DFT results

Compound  Space group  Case  Theory  Remark  Result
ZrSi2  Cmcm  Nb migration by the interstitial mechanism, axes c < a < b  r²SCAN  -  Q<sub>B</sub>(Nb, TS) from Bader charge analysis 0.49 e; Nb magnetic moment at the saddle point 0 μB; relaxation volume ΔV<sub>rel</sub> at the transition state 22.2 Å3; nearest niobium-silicon distance at the transition state 2.46 Å; nearest niobium-zirconium distance at the transition state 2.75 Å
substitutional Nb on the Ni site in amorphous Ni<sub>50</sub>Ta<sub>50</sub>  -  unweighted average over sites  r²SCAN  a learned potential made the glass  Q<sub>B</sub>(Nb) 0.52 e; volume of the Bader basin of Nb 15.0 Å3; local moment on the Nb atom 0 μB; nearest-neighbor distance of Nb 2.43 Å
Ta<sub>4</sub>N<sub>5</sub>  I4/m  Nb hopping between interstitial positions  r²SCAN  -  Q<sub>Bader</sub>(Nb), lowest-energy state 1.58 e; magnetic moment of Nb in the lowest-energy state 0 μB; defect relaxation volume in the ground state 7.1 Å3; closest Nb-N contact in the lowest-energy structure 2.21 Å
RhSi  Pnma  Nb migration by the vacancy mechanism, on Rh's site, paired with a vacancy of Rh, axes b < a < c  r²SCAN  -  Q<sub>B</sub>(Nb, TS) from Bader charge analysis 1.14 e; Nb magnetic moment at the saddle point 0 μB; relaxation volume ΔV<sub>rel</sub> at the transition state 5.8 Å3; nearest niobium-silicon distance at the transition state 2.51 Å; nearest niobium-rhodium distance at the transition state 2.79 Å